Calculated properties

compound & symmetry & system & experimental value & functional & remark & surface energy σ [J/m2] \\
\hline
InAlN2 & P3m1 & (11-20) surface, 5.0 Å film & - & revPBE+D3(BJ) & doubtful: it includes the strain energy of another functional's geometry & 1.91 \\
NiIrTi2Si2(100) slab & Pmn2_1, No. 31 & 7.4 Å thick film & - & DFT (r2SCAN) & - & 2.63 \\
TlNi2S2(101) slab & I4/mmm, No. 139 & 7.1 Å thick film & - & DFT-LDA & doubtful: it includes the strain energy of another functional's geometry & 0.63 \\
Bi2ZrSr(11-20) slab & R-3m, No. 166 & 8.6 Å thick film & - & PET-OMat-S (machine-learned potential) & - & 0.55 \\
NiFe4(110) slab & I4/m, No. 87 & 9.0 Å thick film & - & EAM (force field) & - & 1.75 \\
B1 NaBr(110) slab & - & 12.6 Å thick film & NaBr (Fm-3m): surface energy 0.178 J/m² ((001) face, extrapolated to 0 K, cleavage or contact angle) & DFT (PBEsol) & - & 0.29 \\
Ti2InN3 & P-3m1 & (10-10) surface, 5.3 Å film & - & MACE-MPA-0 (machine-learned potential) & - & 1.26 \\
NiLaBN(100) slab & P4/nmm, No. 129 & 3.7 Å thick film & - & DFT-LDA & - & 1.78 \\
CrGeTe2 & P-3m1 & (10-10) surface, 3.6 Å film & - & DFT (PBE) & - & 0.39 \\
TiPdSi2 & Pmc21 & (010) surface, 14.4 Å film & - & DFT (PBE) & - & 1.29 \\
HfSrO3(100) slab & Pnma, No. 62 & 8.7 Å thick film & - & vdW-DF-C09 & doubtful: it includes the strain energy of another functional's geometry & 1.71 \\
NiPtGeSi(110) slab & P4mm, No. 99 & 7.1 Å thick film & - & PET-OMat-S (machine-learned potential) & - & 0.55 \\
CsCl-type TlI(110) slab & Pm-3m, No. 221 & 5.9 Å thick film & - & DFT (PBEsol) & - & 0.11 \\
B2 RhFe(110) slab & Pm-3m, No. 221 & 6.3 Å thick film & - & RPBE & doubtful: it includes the strain energy of another functional's geometry & 1.81 \\
monoclinic HfO2 & P21/c & (010) surface, 10.3 Å film & - & DFT (PBEsol) & - & 2.75 \\
fluorite-type Al2Pt(110) slab & - & 8.3 Å thick film & - & MACE-MPA-0 (machine-learned potential) & - & 1.14 \\